Simulation summary

Formula	Symmetry	System	Theory	Volume per atom [Å^3/atom]
SnPbSeS	P4/mmm, tetragonal	-	SevenNet-l3i5 (machine-learned potential)	27.4
BaZnNF	P4/nmm, tetragonal	-	PBE	16.6
ordered Ta₀.₅Nb₀.₅N	Imm2, orthorhombic	(1+1) SL	MACE-MPA-0 (machine-learned potential)	11.0
BaAl₂Ga₂	I4/mmm, tetragonal	(1+1) SL	PBEsol	22.5
In₃GaTe₂SeS	P3m1, trigonal	(1+1) SL	MACE-MPA-0+D3(BJ) (machine-learned potential)	30.4
ordered Al₀.₅Ga₀.₅P	P4̄m2, tetragonal	(2+2) SL	GFN1-xTB (tight binding)	22.0
TiPtGe₂	Pmn2₁, orthorhombic	-	PBEsol	16.2
YScAlN₃	P2/c, monoclinic	(2+2) SL	PET-OMAD-S (machine-learned potential)	11.3
Sn2Pb2Se2TeS	P4/mmm	2 + 2 superlattice	PET-OMat-S (machine-learned potential)	29.7
Mg₂CdAsP	P4̄m2, tetragonal	(4+4) SL	MACE-MPA-0 (machine-learned potential)	21.1
Al3Ga3Sb2As4	Pc	2 + 2 superlattice	PBE	25.8
PdPtSi₂	P2₁/m, monoclinic	(3+3) SL	PBEsol	14.7